Calculated properties

Task: estimate the PBEsol ΔSCF on HSE06 geometries result for an O atom (bonded to 2 Si at 1.60 to 1.73 Å with an angle of 137°; 3.7 Å from the defect's centre; 0.2 Å into the amorphous SiO2 from the interface) at a regular Si-Si bond with added H (charge -1; 0.3 Å into the amorphous SiO2 from the interface) in a stack of SiO2 on Si(001) (remark: atoms' shifts narrowly missed their lab check; one small model of the interface; the passivant doesn't stay bonded at the defect).
Answer: E_B − ⟨E_B⟩ for O 1s (average taken inside the amorphous SiO2 without the defect) -2.14 eV, initial-state term of the O 1s XPS chemical shift, measured from the mean peak position within the amorphous SiO2 layer of the model without the defect -0.88 eV and core-hole relaxation contribution to the O 1s chemical shift vs. the defect-free a-SiO2 interior average -1.26 eV

Task: estimate the HSE result for a pair made of B at a substitutional site and B at a substitutional site in diamond (C) (charge -1, spin 1/2, about D3d symmetry, nucleus: C with 4 C at 1.54 to 1.55 Å, 2.85 Å from the atom with the most spin, mean of 6 alike).
Answer: ¹³C hyperfine A-tensor eigenvalue closest to zero -1.30 MHz, A(¹³C) principal value (second largest in magnitude) -2.22 MHz, largest-magnitude principal component of the carbon-13 HFC tensor -2.41 MHz and core-polarization contribution to the ¹³C isotropic hyperfine coupling constant 0.17 MHz

Task: estimate the optB86b-vdW result for a bilayer of boron phosphide on MoSSe (S-Mo-Se from the bottom) sliding from AbA Bc to AbA Ca stacking (site letters run upward, cations lowercase and anions uppercase, layers constrained to equal in-plane lattice constants) (remark: not checked against measurements; only one of the two stackings is stable, so it can't switch).
Answer: change in the potential step ΔV = V(vacuum above) − V(vacuum below) 19.8 mV and half the magnitude of the change in 2D out-of-plane polarization on switching 0.087 pC/m

Q: What does RPBE on rescaled r2SCAN geometries give for the Ti_Mo–F_Mo pair (with F off-center) in Mo [Im-3m] (108-site supercell, pair separation 3.79 Å, lattice-site separation 4.46 Å, 2 common host neighbors, F coordinated by 5 Mo) (remark: the same calculation in r2SCAN missed its lab check on indium's pairs in Cu and Ag; may include binding to the vacancy beside F)?
A: The E_bind (> 0 attractive, < 0 repulsive) is -0.018 eV.

Q: What does HSE give for a pair made of a La substitutional on Zr and interstitial H in zircon (ZrSiO4) (charge +1, spin 1/2, about C1 symmetry, nucleus: O with 1 Si at 1.67 Å and 2 Zr at 2.24 to 2.29 Å, 2.4 Å from the atom with the most spin) (remark: this charge is never the stable one)?
A: The smallest-magnitude principal value of the ¹⁷O hyperfine tensor is 13.4 MHz, the ¹⁷O A-tensor eigenvalue of intermediate magnitude is 14.8 MHz, the ¹⁷O HFC principal value A_ii (greatest in magnitude) is -171 MHz and the core-polarisation term of the isotropic ¹⁷O HFCC is 52.2 MHz.

Q: What does r²SCAN give for an O atom (bonded to 2 Ga and 1 Zn; 3.68 Å from the defect) at an O vacancy holding one H (charge -1; as H on metal; the missing O was bonded to 2 Ga and 2 Zn; nearest metals Zn at 1.6 Å, Ga at 1.8 Å, Ga at 2.1 Å, Zn at 2.2 Å and Ga at 3.2 Å) in a-GaZnO (Ga:Zn = 5:1) (remark: not checked against measurements; a learned potential made the glass; metals trap two of the electrons; without the cell's charged background, about 0.2 eV higher per unit of positive charge; with the core hole its sign may differ)?
A: The O 1s binding energy shift without final-state effects, relative to the O average in the defect-free film is -0.52 eV and the initial-state O 1s core-level binding energy shift relative to the same atom in the defect-free structure is -0.19 eV.

Q: What does ωB97M-V//PBE0-D3(BJ) give for the gas-phase reaction InF3(py) → InF3 + pyridine (py: pyridine) (remark: this method missed its lab check)?
A: The Gibbs free energy of reaction at 700 K and 1 bar is 45 kJ/mol.

Task: estimate the r²SCAN result for Ge diffusion along the Σ11 [1-10] symmetric tilt boundary with a (113) boundary plane in fcc Ir (remark: this method missed its lab check).
Answer: diffusion activation energy along [1-10], including any defect formation 2.62 eV, diffusion activation energy along [33-2], including any defect formation 3.43 eV, activation energy in the easiest direction minus the bulk value -0.88 eV and minimum Q_gb plus segregation energy, relative to lattice diffusion -1.45 eV

Q: What does rev-vdW-DF2//r2SCAN+rVV10 give for Cl2 adsorbed on aminated monoclinic HfO2(001), with 3.8 bridging NH2 and 3.8 bridging OH per nm² (0.95 intact molecules per nm²) (remark: not checked against measurements; the surface is metastable, as it has a lower form; at best metastable, as a reacted form is lower in r2SCAN+rVV10; a bond of the surface opens)?
A: The adsorption energy, negative when adsorption is favourable is -0.59 eV.

Q: What does harmonic transition-state theory on r2SCAN+rVV10//rev-vdW-DF2 give for the reaction Rh(cod)(Cp)* + H* → Rh(cod)* + CpH* on Rh(211) (cod: 1,5-cyclooctadiene) (remark: the same calculation in rev-vdW-DF2 missed its lab check on barriers; an adsorbate's ring lies on the surface, and has nearly left its metal; the saddle is only one stage's, and another may be higher; a lower path, on which other bonds change too, may exist; DFT didn't follow the whole path; the slab's lower magnetic state isn't used)?
A: The log10 of the forward rate coefficient in s⁻¹ per surface site at 200 °C, for unit coverages of the reactants is 1.5, the log10 of the forward rate coefficient in s⁻¹ per surface site at 300 °C, for unit coverages of the reactants is 3.6 and the log10 of the forward rate coefficient in s⁻¹ per surface site at 400 °C, for unit coverages of the reactants is 5.0.

Q: What does HISS give for Ge on B's site in cubic BAs [F-43m] (net spin 0 μB at charge +1 and 1 μB at charge 0) (remark: this method missed its lab check)?
A: The ε(0/1+) − E_v is 2.15 eV and the E_c − ε(0/1+) is 0.00 eV.

Q: What does HSE06 on r2SCAN geometries give for an O atom (bonded to 3 In and 1 Ga at 1.89 to 2.48 Å) in a-InGaO (In:Ga = 2:1) (quenched structure 6, no defects) (remark: such values missed their lab check; a learned potential made the glass)?
A: The oxygen-17 quadrupolar coupling C_Q is -3.45 MHz.